Computed values

Compound, Symmetry, Case, Functional, N(E) within ~0.2 eV of EF [states/eV per atom]
MgCdZn₂O₄, P4mm, on the lattice of MgCdSn2O4, LDA, 0.097